DFT results

| Crystal | Symmetry | System | Theory | Result |
|---|---|---|---|---|
| W | Im-3m | Cr on W's site at the 1/2⟨111⟩ 71° mixed dislocation, b = 1/2⟨111⟩, line direction ⟨111⟩, slip plane (110), defect spacing of 8.2 Å along the line | DFT (PBEsol) | distance between Cr and its closest neighboring atom in the bulk 2.70 Å; Löwdin atomic charge on Cr (bulk) 0.35 e |
| Pt | Fm-3m | Cr on Pt's site at the 1/2⟨110⟩ 60° dislocation, b = 1/2⟨110⟩, line direction ⟨110⟩, slip plane (111), defect spacing of 8.3 Å along the line | DFT (PBEsol) | dNN(Cr) at the dislocation core 2.66 Å; net charge of Cr at the dislocation core from Löwdin population analysis 0.42 e; Hirshfeld-projected atomic moment of chromium at the dislocation core 2.19 μB; separation between the most favourable binding site and the centre of the dislocation core 5.3 Å; percentage excess in Voronoi volume at its preferred site in the pristine core -1.1 % |